Computed values

Compound & Symmetry & Case & Method & Remark & Result \\
\hline
Al$_{0.25}$Ga$_{0.75}$N(0001) with an overlayer of Al$_2$O$_3$ & - & O atom (bonded to 4 Al at 1.83 to 2.01 Å; 2.2 Å from the defect's centre; 2.6 Å into the amorphous Al2O3 from the interface at the Ga face (0001) of Al0.25Ga0.75N) at an O vacancy (charge +2; 0.8 Å into the amorphous Al2O3 from the interface at the Ga face (0001) of Al0.25Ga0.75N) in a stack & hybrid DFT (HSE06) & one small model of the interface; the glass has partly ordered & net charge on O from ground-state IAO population analysis -0.85 e \\
F-terminated Ge(100)-(2×1) (one F per dimer atom) & - & etch step (*Ge)GeF3 + HF(g) → *GeH + GeF4(g) (HF breaking the last Ge-Ge back bond; once the site has reacted with 2 F2), cell area 1.28 nm² & HSE06-D3(BJ)//r²SCAN+rVV10 & its k-points omit Γ, so the gap may be too wide; may include the relief of strain in an etched pit & calculated HOMO–LUMO gap of the thin slab after the step (including surface states, any gaseous product removed) 1.85 eV; highest occupied eigenvalue of the reacted slab, referenced to the vacuum level, with no gas-phase products present -7.60 eV; E$_{LUMO}$ of the reacted slab (E$_{vac}$ = 0, any gas product removed) -5.76 eV \\
gaseous CrBr3 & - & name: chromium tribromide & ωB97M-V//ωB97X-D3(BJ) & - & ground-state multiplicity 4 \\
ScNi4Sn & F-43m & r2SCAN structure & LAK & - & ⟨v$_F$⟩ 2.87 ×10⁵ m/s \\
amorphous In2O3 & - & In atom (bonded to 5 O; 3.00 Å from the defect) at an O vacancy (charge 0; the missing O was bonded to 4 In; nearest metals In at 1.8 Å, In at 2.0 Å, In at 2.6 Å, In at 3.0 Å and In at 3.7 Å) & LAK on r²SCAN geometries & such values missed their lab check, which had only other elements; a learned potential made the glass; it may ionize in a larger cell & ¹¹⁵In NQCC (C_Q) 302 MHz \\
Ru at the Σ5 (210)[001] symmetric tilt grain boundary in fcc Rh & - & replacing Rh, 6.19 solute atoms per nm² & DFT (r2SCAN) & - & shortest ruthenium-rhodium distance 2.34 angstrom; Bader partial charge on the Ru solute 0.24 e; expansion normal to the boundary relative to the clean boundary -0.04 angstrom \\
gaseous [Mo(OMe)5]2 & - & - & ωB97M-V//PBE0-D3(BJ) & spin-contaminated; a ground state's spin is unsure & triplet energy relative to the singlet state 0.0 kJ mol⁻¹ \\
the reaction CCHCHC(CC)CC* → CCHCHCCC* + C2* on Ru(10-11) & - & - & optB88-vdW//rev-vdW-DF2 & the same calculation in rev-vdW-DF2 missed its lab check; the barrier may be far too high, as the path may not begin at the reactant's lowest pose & activation energy from the adsorbed reactant 1.06 eV \\
Cu$_2$O(100) with 5.6×10¹⁴ cm⁻² bridging OH (copper native oxide model) & - & reaction Ru(tmm)(CO)3 → Ru(tmm)(CO)2* + CO (Ru(tmm)(CO)3 = tricarbonyl(trimethylenemethane)ruthenium), surface cell area 1.43 nm² & r²SCAN+rVV10 & the saddle may be that of another motion & d$_{TS}$(Ru–O) of the bond formed in the reaction 2.87 angstrom; Ru–C separation at the saddle point for the bond that breaks 3.21 angstrom; TS imaginary frequency (lower bound) 31 1/cm; zero-point correction to the activation energy measured from the separated reactants -0.01 eV \\
isolated neutral Co–Hg atom pair & - & pair energy minus the sum of the isolated-atom energies, lowest state found & scalar-relativistic ωB97M-V & not checked against measurements & interaction energy at a separation of 0.35 Å 7681.0 eV; interaction energy at a separation of 0.4 Å 5223.0 eV; interaction energy at a separation of 0.45 Å 3680.3 eV; interaction energy at a separation of 0.5 Å 2658.1 eV; interaction energy at a separation of 0.6 Å 1419.5 eV; interaction energy at a separation of 0.7 Å 782.0 eV \\
*Ir(CH$_2$CHCH$_2$)(CO)$_3$ + *O → *Ir(CH$_2$CHCH$_2$)(CO)$_2$ + *CO$_2$ on Ir(111) & - & - & RPBE//rev-vdW-DF2 & this method puts whole depositions too far uphill; a bond is so stretched that an adsorbate may be little more than its pieces; a ligand is bound by another atom than usual & surface reaction energy ΔE, each adsorbate in its own cell -0.71 eV \\
a-SiCN:H with 39 at.% H (modeled as Si$_{36}$N$_{22}$C$_{28}$H$_{54}$) & - & reaction Si-C + H2S → Si-SH + H-C of one molecule with one Si-C bond, single typical site: bond length 1.9 Å, Si under attack with 1 N and 3 C neighbors, departing C with 1 H and 3 Si neighbors and angles to the bond of 104°, 110° and 121° & r²SCAN+rVV10 & this method missed its lab check on reaction energies; the glass is a bond-switching model & energy of the product minus that of the free molecule plus the empty glass 2.04 eV \\